DFT results

Within r2SCAN+rVV10, La6Sn2NF (Fm-3m) is found to have a calculated band gap with SOC of 0.00 eV.
Within r²SCAN, BeF2 (P6222) is found to have a n(F 2p) per atom summed over filled states of 5.6 and a VBM-referenced center of mass of the occupied F 2p partial DOS of -1.74 eV.
Within r²SCAN, Ba₂LaPtO₆ (Fm3̄m) is found to have an elastic stiffness constant C11 of 262 GPa, an elastic stiffness constant C12 of 71.2 GPa and an elastic stiffness constant C44 of 30.2 GPa.
MgPd₂Zn₃ (C2/m) was studied in r²SCAN, where its CIELAB lightness L* equals 85, its a* equals 1, its b* value equals 10 and its chroma in the CIE L*a*b* colour space equals 10.
Sc₂CoPt (Fm3̄m) was studied in r²SCAN, where its density of states at the Fermi level with spin-orbit coupling equals 0.32 per eV per atom and its cohesive energy with SOC equals 5.30 eV per atom.
Y₃Pt₂Zn₄ (C2/m) was studied in r²SCAN, where its E_form equals -0.80 eV per atom.
Within r2SCAN+rVV10 shifted to the HSE06 gap, Ca2CeThAs4 (P2/m) is found to have a n(0) of 3.73, a high-frequency dielectric constant of 13.9, an index of refraction at 589 nm of 3.19, a long-wavelength refractive-index anisotropy of 0.344, an optical birefringence at 589 nm of 0.118 and a lowest photon energy with direct absorption coefficient α_dir ≥ 1 μm⁻¹ of 1.01 eV.
MnFeRuSi (F4̄3m) was studied in r²SCAN, where its CIELAB lightness L* equals 77, its a* equals 1, its b* value equals -1 and its chroma in the CIE L*a*b* colour space equals 1.
Within r²SCAN, Sc₃RuC₄ (Immm) is found to have a Sc-3d N(EF) per eV per Sc atom of 0.28, a Ru-4d N(EF) per eV per Ru atom of 0.68 and a C-2p N(EF) per eV per C atom of 0.23.
Pb₂VOF₆ (C2/c) was studied in r2SCAN+U shifted to the HSE06 gap, where its n(0) equals 1.78, its high-frequency dielectric constant equals 3.16, its index of refraction at 589 nm equals 1.80, its long-wavelength refractive-index anisotropy equals 0.079, its optical birefringence at 589 nm equals 0.085 and its Abbe number equals 42.
Within r2SCAN+U, Ba₃PuZr₂O₉ (P3̄m1) is found to have a mean Bader atomic volume of barium of 23.5 Å3, a mean Bader atomic volume of plutonium of 15.3 Å3, a mean Bader atomic volume of zirconium of 9.9 Å3 and a mean Bader atomic volume of oxygen of 14.3 Å3.
Bi4SnS7 (P21/m) was studied in r2SCAN+rVV10, where its elastic stiffness constant C11 equals 58.4 GPa, its elastic stiffness constant C12 equals 27.4 GPa, its elastic stiffness constant C13 equals 24.3 GPa, its elastic stiffness constant C22 equals 90.8 GPa, its elastic stiffness constant C23 equals 21.2 GPa and its elastic stiffness constant C33 equals 32.5 GPa.